According to transition-state theory on PBEsol with r2SCAN+rVV10's prefactor, an isolated Ti adatom at the A-type step (square microfacet) of Ag(111) (remark: the same calculation in r2SCAN+rVV10 missed its lab check on barriers; the adatom is metastable, as it's lower once it enters or rearranges the surface; only a scale, as the barrier is under 3 kT) has a terrace diffusion hop rate per path at 25 °C of 1.3e+12 s⁻¹, a terrace diffusion hop rate per path at 100 °C of 1.3e+12 s⁻¹, a terrace diffusion hop rate per path at 250 °C of 1.5e+12 s⁻¹ and a terrace diffusion hop rate per path at 400 °C of 1.5e+12 s⁻¹.
According to HSE06 on r2SCAN geometries, a Ga atom (bonded to 4 O at 1.81 to 1.88 Å) (the lower in coupling of 2 such) in non-crystalline In-Ga oxide of metal composition In:Ga = 1:5 (quenched sample no. 8, free of defects) (remark: such values missed their lab check; a learned potential made the glass) has a quadrupole interaction constant C_Q of the ⁷¹Ga nucleus of 13.9 MHz.
At the r2SCAN-D4//ωB97X-D3(BJ) level, the ionizing electron–Cr(C₂H₄)(CO)₄ collision in the gas phase that yields the Cr(C₂H₄)(CO)₃ cation, a neutral CO fragment and 2 free electrons (remark: not checked against measurements; a ground state's spin is unsure) shows a thermochemical reaction threshold ΔE(0 K) of 9.10 eV.
According to r2SCAN+rVV10, a shorted capacitor of wurtzite ZnO (0001) between RhAl(110) electrodes (8 cation planes thick, CsCl-type RhAl strained to fit the film, abrupt single-domain model, planes counted from the interface that the polarization points away from) (remark: not checked against measurements; the electrode is strained by up to 6.0%) has a mean cation Bader charge q_Bader in cation plane 7 of 1.26 e and a mean cation Bader charge q_Bader in cation plane 8 of 1.02 e.